Computed values

Crystal, Case, Method, Remark, Net spin moment (charge state -2) [μB], "Shortest distance across the vacancy, Si-Si (charge state -2) [Å]"
near-interface V_C at SiO2/4H-SiC(11-20), "2.3 Å into the 4H-SiC from interface 1, at a site bonded to 4 Si", HSE06 hybrid DFT, one site in one model; involves a charge that breaks a bond of the interface's own, 0.00, 2.51